Calculated properties

Formula  System  Method  Remark  Solution energy (taking up monoclinic HfO2 and giving off monoclinic ZrO2) [eV per Hf]  ΔE_vac(doped) − ΔE_vac(undoped) with ΔE_vac taken as dopant-side face minus far face [eV]
free-standing (001) slab of monoclinic (P21/c) ZrO2 with 6 cation layers  bare 2×1 supercell of 54 Å² with 1 Hf substituting for Zr, dopants in cation layer 2 from the surface  PBEsol on r2SCAN+rVV10 geometries  not checked against measurements  -0.002  0.02